Simulation summary

r2SCAN-L run on Al3Cu2Sr [Cmcm, orthorhombic], tin atom occupying an aluminum lattice site (7-fold site), site fraction 1/12 (remark: doubtful: it includes the strain energy of another functional's geometry) finished: substitutional energy = 0.36 eV
EAM (force field) run on AgCu2Ni4Co5 [Cm, monoclinic] finished: volume = 11.8 Å^3/atom